Calculated properties

- hydroxylated (-111) facet of m-HfO2 bearing 2.3 terminal and 2.3 bridging OH groups plus 2.3 adsorbed H2O per nm², Cl atom (bonded to Si, and to Hf of the surface; accepting an H bond from O) of intact adsorbed SiMe3Cl, coverage 0.76 × 10¹⁴ cm⁻²: r²SCAN on r²SCAN+rVV10 geometries Bader effective charge of chlorine in the ground state -0.78 e, Cl Bader charge (core-hole state, incl. hole charge) -0.03 e, core-hole-induced increase in the adsorbate's Bader electron count (overestimates CT) 0.10